{"compound": "K4Pt2S2TeSe", "space_group": "#8", "method": "HSE06 hybrid DFT", "volume [Å³ per atom]": 27.4}
{"compound": "SrAuZn3", "space_group": "#107", "method": "PET-OMAD-S (machine-learned potential)", "energy of formation [eV per atom]": -0.36}
{"compound": "Ga2AlBAs4", "space_group": "#121", "method": "r2SCAN meta-GGA", "lowest optical phonon at the zone centre (negative if imaginary) [cm⁻¹]": 105.2, "mean lattice thermal conductivity at 300 K [W/(m K)]": 41.99, "lattice thermal conductivity across the c axis at 300 K [W/(m K)]": 44.32, "lattice thermal conductivity along the c axis at 300 K [W/(m K)]": 37.34, "mean lattice thermal conductivity at 300 K with a single isotope of each element [W/(m K)]": 42.92}
{"compound": "LiScNiSi", "space_group": "#216", "system": "(001)-plane biaxial strain: +2.4%, cell clamped out of plane", "method": "rev-vdW-DF2", "remark": "without LO-TO splitting", "top optical phonon [cm⁻¹]": 427}
{"compound": "Li2AgSO4F", "space_group": "P-42m", "method": "BLYP", "energy of formation [eV per atom]": -1.60}
{"compound": "Pb2Zn3CdO6", "space_group": "#5", "method": "PBEsol+D3(BJ)", "volume [Å³ per atom]": 12.9}
{"compound": "Mg4ZnSe5", "space_group": "#87", "method": "WC", "mean electron mass [electron masses]": 0.29}
{"compound": "LiVTe2", "space_group": "#194", "method": "B1WC", "volume [Å³ per atom]": 20.6}